## TiNbPdZn (P4mm)
DFT (r2SCAN) results
nearest-neighbour Pd–Zn distance: 2.65 angstrom
nearest-neighbour Ti–Pd distance: 2.76 angstrom
shortest Nb–Nb distance: 2.82 angstrom

## Y2Cu3Ga2 (No. 12)
DFT (r2SCAN) results
shortest Cu–Cu distance: 2.46 angstrom
nearest-neighbour Cu–Ga distance: 2.50 angstrom
nearest-neighbour Y–Cu distance: 2.90 angstrom

## La6O8Se (No. 148)
DFT (r2SCAN) results
nearest-neighbour La–O distance: 2.36 angstrom
nearest-neighbour La–Se distance: 2.99 angstrom

## ScZr2Ti3N6 (No. 12)
DFT (r2SCAN) results
nearest-neighbour Ti–N distance: 2.13 angstrom
nearest-neighbour Sc–N distance: 2.23 angstrom
nearest-neighbour Zr–N distance: 2.23 angstrom

## C8H20ClCrNO3 (No. 5)
r2SCAN+rVV10 results
nearest-neighbour H–C distance: 1.09 angstrom
nearest-neighbour N–C distance: 1.51 angstrom
nearest-neighbour Cr–O distance: 1.60 angstrom
nearest-neighbour Cr–Cl distance: 2.18 angstrom

## BiNpBr6 (C2/m)
r2SCAN+rVV10 results
nearest-neighbour Bi–Br distance: 2.86 angstrom
nearest-neighbour Np–Br distance: 2.86 angstrom

## Li6Fe5O12 (No. 5)
r2SCAN+U results
nearest-neighbour Fe–O distance: 1.84 angstrom
nearest-neighbour Li–O distance: 1.97 angstrom

## K4Eu2UGe4O16 (No. 2)
DFT (r2SCAN) results
nearest-neighbour Ge–O distance: 1.73 angstrom
nearest-neighbour U–O distance: 1.87 angstrom
nearest-neighbour Eu–O distance: 2.25 angstrom
nearest-neighbour K–O distance: 2.74 angstrom

## Co2Ni2Ir (No. 12)
DFT (r2SCAN) results
shortest Co–Co distance: 2.45 angstrom
shortest Ni–Ni distance: 2.50 angstrom
nearest-neighbour Co–Ir distance: 2.52 angstrom

## Zr5Au4In (P4/mmm)
DFT (r2SCAN) results
nearest-neighbour Zr–Au distance: 2.98 angstrom
shortest In–In distance: 3.12 angstrom

## C32H30Cu2N6O6 (No. 2)
r2SCAN+rVV10 results
nearest-neighbour H–C distance: 1.08 angstrom
nearest-neighbour H–O distance: 1.20 angstrom
nearest-neighbour C–O distance: 1.29 angstrom
nearest-neighbour N–C distance: 1.30 angstrom
shortest C–C distance: 1.38 angstrom
nearest-neighbour Cu–O distance: 1.87 angstrom

## Cs2ReCl4F2 (No. 12)
r2SCAN+rVV10 results
nearest-neighbour Re–F distance: 1.96 angstrom
nearest-neighbour Re–Cl distance: 2.36 angstrom
nearest-neighbour Cs–F distance: 2.98 angstrom

## C13H22O (No. 4)
r2SCAN+rVV10 results
nearest-neighbour C–H distance: 1.09 angstrom
nearest-neighbour C–O distance: 1.22 angstrom
shortest C–C distance: 1.51 angstrom

## V3AlB4 (No. 47)
DFT (r2SCAN) results
shortest B–B distance: 1.74 angstrom
nearest-neighbour V–B distance: 2.18 angstrom
nearest-neighbour Al–B distance: 2.29 angstrom

## CdS (No. 160)
r2SCAN+rVV10 results
nearest-neighbour Cd–S distance: 2.53 angstrom

## Au2GaTe3 (No. 9)
r2SCAN+rVV10 results
nearest-neighbour Ga–Te distance: 2.62 angstrom
nearest-neighbour Au–Te distance: 2.67 angstrom

## Sc6Cu5Al (Cmmm)
DFT (r2SCAN) results
nearest-neighbour Sc–Cu distance: 2.74 angstrom
nearest-neighbour Sc–Al distance: 2.87 angstrom

## NiRh4 (No. 87)
DFT (r2SCAN) results
shortest Rh–Rh distance: 2.63 angstrom
nearest-neighbour Ni–Rh distance: 2.64 angstrom

## MnPaO5 (No. 15)
DFT (r2SCAN) results
nearest-neighbour Mn–O distance: 1.86 angstrom
nearest-neighbour Pa–O distance: 2.03 angstrom

## CaMg3Au4 (P4/mmm)
DFT (r2SCAN) results
nearest-neighbour Mg–Au distance: 2.83 angstrom
nearest-neighbour Ca–Au distance: 3.01 angstrom

## CoSnSb (No. 216)
DFT (r2SCAN) results
nearest-neighbour Co–Sb distance: 2.68 angstrom
nearest-neighbour Co–Sn distance: 2.68 angstrom

## CoSn3(PO4)4 (No. 6)
r2SCAN+U results
nearest-neighbour P–O distance: 1.49 angstrom
nearest-neighbour Sn–O distance: 2.01 angstrom
nearest-neighbour Co–O distance: 2.03 angstrom

## Tb7NiI12 (No. 148)
r2SCAN+rVV10 results
nearest-neighbour Tb–Ni distance: 2.63 angstrom
nearest-neighbour Tb–I distance: 3.06 angstrom

## TiNbMn2 (No. 225)
DFT (r2SCAN) results
nearest-neighbour Nb–Mn distance: 2.61 angstrom
nearest-neighbour Ti–Mn distance: 2.61 angstrom